| compound | space group | case | theory | theoretical E$_{g}$ [eV] |
|---|---|---|---|---|
| Pt1 S6 Zr2 | P-3m1 | +3% uniaxial strain along [1-100], other dimensions held | DFT-LDA | 0.59 |